{"compound": "Nb5CuB2", "space_group": "I4/mcm", "method": "DFT (r2SCAN)", "volumetric mass density [g cm⁻³]": 8.07, "cohesive energy [eV atom⁻¹]": 6.41, "DOS(EF) [per eV per atom]": 0.663}
{"compound": "cubic yttrium scandium oxide YSc₃O₆", "space_group": "Ia3̄, no. 206", "method": "r²SCAN+rVV10", "volumetric mass density [g cm⁻³]": 4.24, "formation energy with respect to competing phases [meV/atom]": 32, "cohesive energy [eV atom⁻¹]": 7.29}
{"compound": "orthorhombic Ni-Au-In compound NiAuIn", "space_group": "Imma, no. 74", "method": "DFT (r2SCAN)", "volumetric mass density [g cm⁻³]": 11.21, "formation energy with respect to competing phases [meV/atom]": 26, "cohesive energy [eV atom⁻¹]": 3.63, "DOS(EF) [per eV per atom]": 0.38}
{"compound": "trigonal Ba₆Ru₃O₁₂Cl₂", "space_group": "P3̄m1, no. 164", "method": "DFT (r2SCAN)", "volumetric mass density [g cm⁻³]": 5.21, "formation energy with respect to competing phases [meV/atom]": 11, "cohesive energy [eV atom⁻¹]": 5.27}